Computed values

Within optB88-vdW//rev-vdW-DF2, the reaction Al(N(CH3)2)(dmap)* → Al(dmap)* + N(CH3)2* on Al-terminated NiAl(100) (dmap: 1-dimethylamino-2-propoxide) (remark: the same calculation in rev-vdW-DF2 missed its lab check) is found to have an activation barrier from the adsorbed reactant of 0.72 eV.

the reaction RhO(hfac)* → Rh(hfac)* + O* on Rh(211) (hfac: hexafluoroacetylacetonate) was studied in RPBE//rev-vdW-DF2, where its activation barrier from the adsorbed reactant equals 0.13 eV.

the reaction Mo(CH2CHCH2)Cp(CO)2* → MoCp(CO)2* + CH2CHCH2* on Mo(110) precovered with 4.6 O per nm² (supercell area of 1.75 nm²) was studied in r2SCAN+rVV10//rev-vdW-DF2 (remark: the same calculation in rev-vdW-DF2 missed its lab check on clean surfaces' barriers), where its activation barrier from the adsorbed reactant equals 0.53 eV.

Within rev-vdW-DF2, the reaction Ir(C2H4)2(acac)* → Ir(C2H4)(acac)* + C2H4* on Ir(211) precovered with 7.7 O per nm² (1.82 nm² cell, acac: acetylacetonate) (remark: this method missed its lab check on clean surfaces' barriers; DFT didn't follow the whole path) is found to have an activation barrier from the adsorbed reactant of 0.87 eV and an energy of the transition state relative to the gas-phase reactant of -1.29 eV.

SiCl2I2(ads) → SiCl2I(ads) + I(ads) on NiSi(010) (Ni/Si termination, b < a < c) was studied in r2SCAN+rVV10//rev-vdW-DF2 (remark: the same calculation in rev-vdW-DF2 missed its lab check), where its activation barrier from the adsorbed reactant equals 0.31 eV and its energy of the transition state relative to the gas-phase reactant equals -0.60 eV.

Within rev-vdW-DF2, (CH3)2NNH2* dissociation into N(CH3)2* and NH2* on F-precovered Ru(0001) (11.8 F/nm²) (supercell area of 1.02 nm²) (remark: this method missed its lab check on clean surfaces' barriers; the barrier may be too high, as the path starts above the reactants' lowest state) is found to have an activation barrier from the adsorbed reactant of 1.69 eV and an energy of the transition state less that on the clean surface, both relative to the gas of 0.96 eV.

Within r2SCAN+rVV10//rev-vdW-DF2, the reaction dmap* → CH3N(CH3)CH2C(CH3)O* + H* on Al/Cu-terminated θ-CuAl2(101) (dmap: 1-dimethylamino-2-propoxide) (remark: the same calculation in rev-vdW-DF2 missed its lab check; the barrier may be too low, as DFT didn't follow the whole path) is found to have an activation barrier from the adsorbed reactant of 1.66 eV.

Within RPBE//rev-vdW-DF2, the decomposition of surface-bound CH3C(O)CHCHCHCH to surface-bound CH2C(O)CHCHCHCH and hydrogen adatom on Pt(111) is found to have an activation barrier from the adsorbed reactant of 1.08 eV.

Within RPBE//rev-vdW-DF2, the reaction AlH3(N(CH3)3)* → AlH2(N(CH3)3)* + H* on Al-terminated RuAl(100) precovered with 7.4 CO per nm² (supercell area of 1.07 nm²) is found to have an activation barrier from the adsorbed reactant of 1.23 eV, an energy of the transition state relative to the gas-phase reactant of 0.30 eV and an energy of the transition state less that on the clean surface, both relative to the gas of 0.74 eV.

the reaction cyclo[CH(SiCl3)CHCHCHCH]* → (Cp)* + SiCl3* on Si/Ti-terminated C54-TiSi2(131) (axes a < b < c) was studied in r2SCAN+rVV10//rev-vdW-DF2 (remark: the same calculation in rev-vdW-DF2 missed its lab check), where its activation barrier from the adsorbed reactant equals 0.56 eV and its energy of the transition state relative to the gas-phase reactant equals -1.35 eV.

the surface dissociation step CCHNH* + * → CCHN* + H* on Co/Si-terminated CoSi2(110) was studied in optB88-vdW//rev-vdW-DF2 (remark: the same calculation in rev-vdW-DF2 missed its lab check), where its activation barrier from the adsorbed reactant equals 1.22 eV.

MoOCl4* dissociation to MoOCl3* + Cl* over Si-precovered, Si-terminated tetragonal MoSi2(112) (16.9 adatoms/nm²) (supercell area of 1.24 nm²) was studied in RPBE//rev-vdW-DF2 (remark: the surface itself rearranges; the layer rearranges into a lower form than its reference; the layer has a lower arrangement that the search missed; the barrier may be too high, as the path starts above the reactants' lowest state; the saddle has no imaginary mode on a rigid slab; counts from the reactant's rearranged layer; the saddle is mainly another motion than the bond's breaking; the top lies below the separated reactants or products), where its activation barrier from the adsorbed reactant equals -0.03 eV.

Within RPBE//rev-vdW-DF2, the ZrF2–F bond-breaking step ZrF3* → ZrF2* + F* on Al-terminated D023-ZrAl3(110) is found to have an activation barrier from the adsorbed reactant of 0.63 eV.

Within r2SCAN+rVV10//rev-vdW-DF2, the MoCl4* → MoCl3* + Cl* elementary reaction on Si-terminated Mo3Si ((110) facet) with an Cl precoverage of 7.4 per nm² (supercell area of 1.35 nm²) (remark: the same calculation in rev-vdW-DF2 missed its lab check on clean surfaces' barriers; the layer rearranges into a higher form than its reference, and a lower one may exist) is found to have an activation barrier from the adsorbed reactant of 0.27 eV and an energy of the transition state less that on the clean surface, both relative to the gas of 2.78 eV.

the reaction Al(C2H5)3Cl* → Al(C2H5)2Cl* + C2H5* on Al/Cu-terminated η2-CuAl(001) (axes b < c < a) was studied in optB88-vdW//rev-vdW-DF2 (remark: the same calculation in rev-vdW-DF2 missed its lab check), where its activation barrier from the adsorbed reactant equals 0.49 eV.

H elimination from adsorbed cyclo[C(CHCH)CHCHCHCH] to adsorbed cyclo[C(CHC)CHCHCHCH] plus adsorbed H on the Al-terminated Ni2Al3(10-11) surface was studied in r2SCAN+rVV10//rev-vdW-DF2 (remark: the same calculation in rev-vdW-DF2 missed its lab check), where its activation barrier from the adsorbed reactant equals 0.93 eV.

decomposition of adsorbed SiF2N(CH3)2 to adsorbed N(CH3)2 and adsorbed SiF2 on Si/Ti-terminated Ti5Si3(0001) was studied in rev-vdW-DF2 (remark: this method missed its lab check; the program warned about an electronic state; the barrier may be too low, as DFT didn't follow the whole path), where its activation barrier from the adsorbed reactant equals 1.22 eV.

Within optB88-vdW//rev-vdW-DF2, the reaction AlCl2F* → AlCl2* + F* on Al/Ir-terminated IrAl(110) precovered with 11.7 F per nm² (supercell area of 1.02 nm²) (remark: the same calculation in rev-vdW-DF2 missed its lab check on clean surfaces' barriers; the surface itself rearranges; an adsorbed state may be short-lived; the layer has a lower arrangement that the search missed; the layer rearranges into a higher form than its reference, and a lower one may exist; may include a further rebuilding of the surface; only an estimate, as no saddle converged) is found to have an activation barrier from the adsorbed reactant of 1.56 eV.